Calculated properties

We ran PBEsol on a phosphorus-for-nitrogen substitution in TiN (1 in 16) and found that its ΔE_sub is 4.30 eV.
We ran PBEsol on Ge substituting for Si (site 6 of 7) in SnSi5 (space group Fmm2) (1 in 30) and found that its ΔE_sub is 0.01 eV.
We ran r2SCAN on a sulfur-for-phosphorus substitution (site 3 of 3) in In2PAs (space group P1, no. 1) (1 in 6) and found that its ΔE_sub is 0.03 eV.
When a tantalum-for-titanium substitution in TiCoPt2Al2 (space group Amm2, no. 38) (1 in 6) is calculated with PBE, the ΔE_sub is 0.95 eV.